Computed values

Compound; Space group; Case; Theory; Remark; Ionization potential (IP) [eV]; observed
ThCo2As2(100); P4/nmm, No. 129; 4.1 Å film; DFT-PBEsol; -; 4.1; -
ordered SnS1.5Se0.5; Pm, No. 6; sheet, 1 layer; PBE+D3(BJ); doubtful; 6.2; -
tellurium; -; (10-11) film, about 10 Å thick, with S for the outermost Te; DFT (LDA); -; 5.5; -
InScZnO4(11-20); R3m, No. 160; 5.1 Å film; DFT-PBE; -; 5.2; -
ordered NaCl0.5Br0.5(11-20); R-3m, No. 166; 15.9 Å film; DFT-r2SCAN; -; 6.3; -
ordered MoS0.5Se1.5; C2/m, No. 12; sheet, 2 layers; DFT (LDA); -; 5.1; -
BiSbSeTe2; -; neutral Te vacancy (next to 2 Bi and 1 Sb) in a sheet, 20-atom cell; HSE06@PBE; doubtful; 4.8; -
KMo3Te3(0001); P63/m, No. 176; 9.1 Å film; DFT-PBE; -; 4.2; -
platinum disulfide; P-3m1, No. 164; sheet, 1 layer; DFT-HSE06; -; 7.0; -
tetragonal magnesium fluoride(110); -; 16.4 Å film; r2SCAN+D4; -; 9.3; -
ordered Sn0.5Si0.5C(11-20); P3m1, No. 156; 6.7 Å film; PBE+D3(BJ); -; 4.9; -
beta-H2NiO2; -; sheet, 4 layers; rev-vdW-DF2; -; 2.6; -
A-lanthanum oxide(10-11); -; 8.9 Å film; vdW-DF2; -; 2.4; -
ordered AlP0.5Sb0.5(11-20); P3m1, No. 156; 8.2 Å film; HSE06@PBE; -; 5.4; -
ordered PbTe0.5S0.5(110); P4/mmm, No. 123; 6.3 Å film; DFT (LDA); -; 4.5; -
zinc tin antimonide; -; (110) film, about 9 Å thick, with P for the outermost Sb; HSE06@PBE; -; 5.1; -
bismite (bismuth oxide); -; (010) surface, 8.1 Å film; r2SCAN+rVV10; -; 5.3; -
zinc-blende boron phosphide(110); -; 9.6 Å film; DFT-PBE; -; 5.6; -
Zn2Sn2GeO8; C2/m; (100) surface, 5.2 Å film; DFT-PBEsol; -; 7.2; -
Sr2HfSnO6(100); I4/m, No. 87; 8.5 Å film; r2SCAN+D3(BJ); -; 6.3; -
hexagonal-diamond germanium(0001); P63/mmc, No. 194; 10.0 Å film, hydrogen-capped; RPBE; -; 3.9; -
ordered Ba0.5Sr0.5O(11-20); R-3m, No. 166; 9.6 Å film; vdW-DF-cx; -; 2.1; -
wurtzite CdTe; P63mc; (10-10) surface, 15.9 Å film; DFT-r2SCAN; -; 5.5; CdTe (phase not stated): ionisation energy 5.78 eV (p-type, quoted as hole affinity)
InGaAl2P4(010); Cm, No. 8; 7.9 Å film; DFT-PBEsol; -; 5.5; -